HfVSb (I4/mmm); DFT-r2SCAN; PDOS(E_F) of hafnium 5d orbitals per eV per atom of Hf: 0.72; PDOS(E_F) of vanadium 3d orbitals per eV per atom of V: 0.61; PDOS(E_F) of antimony 5s orbitals per eV per atom of Sb: 0.005; PDOS(E_F) of antimony 5p orbitals per eV per atom of Sb: 0.060
SrFe2Ge2 (C2/m, no. 12); DFT-r2SCAN; PDOS(E_F) of strontium 4d orbitals per eV per atom of Sr: 0.17; PDOS(E_F) of iron 3d orbitals per eV per atom of Fe: 0.63; PDOS(E_F) of germanium 4s orbitals per eV per atom of Ge: 0.014; PDOS(E_F) of germanium 4p orbitals per eV per atom of Ge: 0.17
Zr3NiIr2Zn2Ga (Amm2, no. 38); DFT-r2SCAN; PDOS(E_F) of zirconium 4d orbitals per eV per atom of Zr: 0.88; PDOS(E_F) of nickel 3d orbitals per eV per atom of Ni: 0.45; PDOS(E_F) of iridium 5d orbitals per eV per atom of Ir: 0.41; PDOS(E_F) of zinc 3d orbitals per eV per atom of Zn: 0.013; PDOS(E_F) of gallium 4s orbitals per eV per atom of Ga: 0.042; PDOS(E_F) of gallium 4p orbitals per eV per atom of Ga: 0.52
ZrTa2Mo (Immm); DFT-r2SCAN; PDOS(E_F) of zirconium 4d orbitals per eV per atom of Zr: 0.70; PDOS(E_F) of tantalum 5d orbitals per eV per atom of Ta: 0.94; PDOS(E_F) of molybdenum 4d orbitals per eV per atom of Mo: 0.70
Ba5SiAt4 (I4/m, no. 87); r2SCAN+rVV10; PDOS(E_F) of barium 5d orbitals per eV per atom of Ba: 0.87; PDOS(E_F) of silicon 3p orbitals per eV per atom of Si: 0.12; PDOS(E_F) of astatine 6p orbitals per eV per atom of At: 0.038
La2YSe4 (Cmcm, no. 63); r2SCAN+rVV10; PDOS(E_F) of lanthanum 5d orbitals per eV per atom of La: 0.79; PDOS(E_F) of lanthanum 4f orbitals per eV per atom of La: 0.13; PDOS(E_F) of yttrium 4d orbitals per eV per atom of Y: 0.63; PDOS(E_F) of selenium 4p orbitals per eV per atom of Se: 0.050
Sc4SbTe4 (C2/m, no. 12); r2SCAN+rVV10; PDOS(E_F) of scandium 3d orbitals per eV per atom of Sc: 0.57; PDOS(E_F) of antimony 5s orbitals per eV per atom of Sb: 0.001; PDOS(E_F) of antimony 5p orbitals per eV per atom of Sb: 0.044; PDOS(E_F) of tellurium 5s orbitals per eV per atom of Te: 0.001; PDOS(E_F) of tellurium 5p orbitals per eV per atom of Te: 0.050
FeNi (C2/m, no. 12); DFT-r2SCAN; PDOS(E_F) of iron 3d orbitals per eV per atom of Fe: 0.37; PDOS(E_F) of nickel 3d orbitals per eV per atom of Ni: 0.68
CuHg2InS4 (Pmn21, no. 31); DFT-r2SCAN; PDOS(E_F) of copper 3d orbitals per eV per atom of Cu: 0.010; PDOS(E_F) of mercury 5d orbitals per eV per atom of Hg: 0.00; PDOS(E_F) of indium 5s orbitals per eV per atom of In: 0.00; PDOS(E_F) of indium 5p orbitals per eV per atom of In: 0.00; PDOS(E_F) of sulfur 3p orbitals per eV per atom of S: 0.003
HoPdGe (Pmmn); DFT-r2SCAN; PDOS(E_F) of holmium 5d orbitals per eV per atom of Ho: 0.36; PDOS(E_F) of palladium 4d orbitals per eV per atom of Pd: 0.17; PDOS(E_F) of germanium 4s orbitals per eV per atom of Ge: 0.014; PDOS(E_F) of germanium 4p orbitals per eV per atom of Ge: 0.30
AgMnO3 (Cmmm, no. 65); r2SCAN+U; PDOS(E_F) of silver 4d orbitals per eV per atom of Ag: 0.46; PDOS(E_F) of manganese 3d orbitals per eV per atom of Mn: 0.17; PDOS(E_F) of oxygen 2p orbitals per eV per atom of O: 0.24
Pt2ZrIn (Fm-3m); DFT-r2SCAN; PDOS(E_F) of platinum 5d orbitals per eV per atom of Pt: 0.35; PDOS(E_F) of zirconium 4d orbitals per eV per atom of Zr: 0.76; PDOS(E_F) of indium 5s orbitals per eV per atom of In: 0.049; PDOS(E_F) of indium 5p orbitals per eV per atom of In: 0.37
LaCuAl (P21/c, no. 14); DFT-r2SCAN; PDOS(E_F) of lanthanum 5d orbitals per eV per atom of La: 1.16; PDOS(E_F) of lanthanum 4f orbitals per eV per atom of La: 0.095; PDOS(E_F) of copper 3d orbitals per eV per atom of Cu: 0.13; PDOS(E_F) of aluminum 3p orbitals per eV per atom of Al: 0.55
ScRu2Si (Fm-3m, no. 225); DFT-r2SCAN; PDOS(E_F) of scandium 3d orbitals per eV per atom of Sc: 0.51; PDOS(E_F) of ruthenium 4d orbitals per eV per atom of Ru: 1.06; PDOS(E_F) of silicon 3p orbitals per eV per atom of Si: 0.42
In3GaBi4 (P-43m, no. 215); r2SCAN+rVV10; PDOS(E_F) of indium 5s orbitals per eV per atom of In: 0.033; PDOS(E_F) of indium 5p orbitals per eV per atom of In: 0.27; PDOS(E_F) of gallium 4s orbitals per eV per atom of Ga: 0.26; PDOS(E_F) of gallium 4p orbitals per eV per atom of Ga: 0.23; PDOS(E_F) of bismuth 6s orbitals per eV per atom of Bi: 0.045; PDOS(E_F) of bismuth 6p orbitals per eV per atom of Bi: 0.69
In (Cmcm, no. 63); DFT-r2SCAN; PDOS(E_F) of indium 5s orbitals per eV per atom of In: 0.11; PDOS(E_F) of indium 5p orbitals per eV per atom of In: 0.32